{"formula": "YSi", "sg": "P2₁/m", "case": "(0110) face, top layer Si, then Y", "xc": "DFT-r2SCAN", "Δz of surface Si (positive away from the slab center) [angstrom]": 0.00}